DFT results

- hydroxylated α-cristobalite SiO2(101) (4.9 OH/nm², single silanols), etch step (*O)3SiF + HF(g) + H2O(g) → (*O)2SiF2 + *OH + H2O(g) (HF breaking the Si-O back bond, with H2O as the proton's relay; biaxially strained by +2%), periodic slab with a lateral area of 1.70 nm²: HSE06-D3(BJ)//r2SCAN+rVV10 (remark: not checked against measurements; a better way to the gas may need less) energy required to desorb the volatile reaction product 0.57 eV